First-principles data

Formula  Symmetry  Functional  Result
Al4IrRh3  Pmmm  r2SCAN meta-GGA  elastic constant (C44) 99.1 GPa; elastic constant (C55) 127 GPa; elastic constant (C66) 127 GPa
AuPdBa2  P21/m  r2SCAN meta-GGA  elastic constant (C44) 17.7 GPa; elastic constant (C55) 14.1 GPa; elastic constant (C66) 18.6 GPa; elastic constant (C15) -1.8 GPa; elastic constant (C25) -0.8 GPa; elastic constant (C35) -1.6 GPa
C14H20N2O  P-1  r2SCAN+rVV10  elastic constant (C24) 2.8 GPa; elastic constant (C25) -0.7 GPa; elastic constant (C26) -4.6 GPa; elastic constant (C34) -0.6 GPa; elastic constant (C35) 1.4 GPa; elastic constant (C36) 1.6 GPa
K2Zn3Se4O12  C2/c  r2SCAN meta-GGA  elastic constant (C44) 15.8 GPa; elastic constant (C55) 16.2 GPa; elastic constant (C66) 5.2 GPa; elastic constant (C15) 0.8 GPa; elastic constant (C25) -5.6 GPa; elastic constant (C35) -5.3 GPa
MnMgSc2C  P4/mmm  r2SCAN meta-GGA  elastic constant (C11) 212 GPa; elastic constant (C12) 23.9 GPa; elastic constant (C13) 38.6 GPa; elastic constant (C33) 188 GPa; elastic constant (C44) 79.3 GPa; elastic constant (C66) 54.1 GPa
AgOF2  C2  r2SCAN+rVV10  elastic constant (C44) 21.2 GPa; elastic constant (C55) 2.7 GPa; elastic constant (C66) 7.9 GPa; elastic constant (C15) 0.6 GPa; elastic constant (C25) 0.0 GPa; elastic constant (C35) -5.0 GPa
pyrochlore ytterbium pyrogermanate  -  r2SCAN meta-GGA  elastic constant (C11) 406 GPa; elastic constant (C12) 128 GPa; elastic constant (C44) 121 GPa
monoclinic erbium nickelate  -  r2SCAN+U  elastic constant (C46) 0.7 GPa
NiPt3B2  C2/m  r2SCAN meta-GGA  elastic constant (C46) -51.2 GPa
CoFeCrO4  Imma  r2SCAN+U  elastic constant (C44) 85.1 GPa; elastic constant (C55) 82.8 GPa; elastic constant (C66) 57.1 GPa
Sr4YSe5  I4/m  r2SCAN+rVV10  elastic constant (C16) 15.9 GPa
Ni5Ge  Cmmm  r2SCAN meta-GGA  elastic constant (C11) 296 GPa; elastic constant (C12) 174 GPa; elastic constant (C13) 166 GPa; elastic constant (C22) 275 GPa; elastic constant (C23) 178 GPa; elastic constant (C33) 285 GPa